DFT results

Within scalar-relativistic r2SCAN, an isolated pair of neutral S and Hg atoms (lowest electronic state found, positive if the Hg end is positive) is found to have a dipole moment with the atoms 0.7 Å apart of -1.77 D, a dipole moment with the atoms 0.8 Å apart of -1.30 D, a dipole moment with the atoms 0.9 Å apart of 0.21 D, a dipole moment with the atoms 1 Å apart of 0.93 D, a dipole moment with the atoms 1.1 Å apart of 1.35 D and a dipole moment with the atoms 1.2 Å apart of 1.65 D.